Computed values

We ran HISS on B1 SrS and found that its calculated min. direct gap is 4.442 eV. As measured, SrS (Fm-3m) has a smallest direct gap of 4.83 eV (NaCl structure, 2 K, at X).

We ran r2SCAN on a Sb-for-P substitution (next to 3 Ru and 6 Zr) in trigonal ZrRuP (#157) (1/9 substitution) and found that its substitution energy is 2.20 eV.

When a Ta-for-Sn substitution in A15 Mo<sub>3</sub>Sn (#223) (1/8 substitution) is calculated with HSE06, the substitution energy is -0.02 eV.

We ran LDA on a (100) slab of tetragonal TiGeO<sub>4</sub> (#119) (7.4 Å thick film) and found that its CBM depth below vacuum is 4.67 eV.

When triclinic CuV<sub>2</sub>F<sub>12</sub> (#2) is calculated with r²SCAN+D3(BJ), the magnetic moment is 0.07 Bohr magnetons per atom.

When a neutral Mg vacancy defect in tetragonal Mg<sub>2</sub>HfIn (#123) (supercell size: 32 atoms) is calculated with r²SCAN+D3(BJ), the density of states within about 0.4 eV of the Fermi energy is 0.447 states/eV per atom.

We ran SCAN+rVV10 on monoclinic Al<sub>7</sub>N<sub>2</sub>As<sub>5</sub> (#8) and found that its calculated energy of the lowest unoccupied state relative to the highest occupied state is 0.000 eV.

When tetragonal Sr<sub>2</sub>Ru<sub>2</sub>O<sub>7</sub> (#141) is calculated with r2SCAN, the density of states within about 0.4 eV of the Fermi energy is 0.374 states/eV per atom, the spin polarization around the Fermi energy is -45.68 % and the maximum site-projected spin moment is 1.716 μ_B.

We ran r²SCAN+D3(BJ)-ATM on a Bi-for-Te substitution in monoclinic SbTeBr (#12) (1/12 substitution) (remark: doubtful: the moment doesn't fit the electron count, so bands are partly filled on this k-mesh) and found that its net spin magnetisation per cell is 0.611 μ_B and its maximum site-projected spin moment is 0.106 μ_B.

When a sheet of WReS4 is calculated with r2SCAN, the work function φ is 4.18 eV.

We ran HSE06 on a Sn-for-Se substitution (site 2 of 3) in wurtzite-stannite Cu<sub>2</sub>CdSiSe<sub>4</sub> (1/16 substitution) and found that its substitution energy is 2.72 eV.

When a neutral Sc vacancy defect (site 1 of 3) in rhombohedral Sc<sub>5</sub>N<sub>4</sub> (#166) (in the nitrogen-rich limit, using a cell of 36 atoms) is calculated with PBEsol, the formation energy is 3.06 eV.